Computed values

| Formula | Space group | System | Method | Density of states within about 0.4 eV of the Fermi level [states/eV per atom] |
|---|---|---|---|---|
| Ta13Mo3 | Amm2, No. 38 | neutral Vac_Mo (next to 1 Mo and 7 Ta), 32-atom supercell | DFT (r2SCAN) | 1.091 |
| zirconium mononitride | I4/mmm, No. 139 | neutral Vac_Zr, 32-atom supercell at +1.6% (001) epitaxial strain | optB88-vdW | 0.325 |
| ZrNiCuAl | P-3m1, No. 164 | Hg_Al (next to 6 Ni), 1 in every 8 substituted | r2SCAN+rVV10+SOC | 0.530 |
| ordered Nb0.6Ta0.4N | Cm, No. 8 | - | DFT-PBEsol | 0.135 |